Simulation summary

Sc2SbTe (space group P4/mmm), (110) surface, 5.8 Å film
functional: HSE06
density of states within about 0.2 eV of the Fermi level: 0.466 states/eV per atom

Mo5Sc (space group Cmmm)
functional: optPBE-vdW
density of states within about 0.2 eV of the Fermi level: 0.606 states/eV per atom

PtCo2Fe (1 1 0) surface (space group P4mm), 7.4 Å thin film
functional: HSE06
density of states within about 0.2 eV of the Fermi level: 0.237 states/eV per atom
spin polarisation near the Fermi level: -25.41 %
largest spin moment on one atom: 3.366 μB

Ba3LaS4 (space group P2/c), (010) surface, 8.7 Å film
functional: PBEsol
density of states within about 0.2 eV of the Fermi level: 0.366 states/eV per atom

InZnScMg (1 1 0) surface (space group F-43m), 12.0 Å thin film
functional: PBEsol
remark: doubtful
density of states within about 0.2 eV of the Fermi level: 0.473 states/eV per atom

AuBa2Se (0 0 1) surface (space group Pmmn), 9.4 Å thin film
functional: SOGGA
density of states within about 0.2 eV of the Fermi level: 1.079 states/eV per atom

MgAg2Cu (space group I4/mmm), (100) surface, 8.0 Å film
functional: r2SCAN
density of states within about 0.2 eV of the Fermi level: 0.326 states/eV per atom

ZnPtSr (1 0 0) surface (space group P4/nmm), 8.7 Å thin film
functional: HSE06
remark: doubtful
density of states within about 0.2 eV of the Fermi level: 0.331 states/eV per atom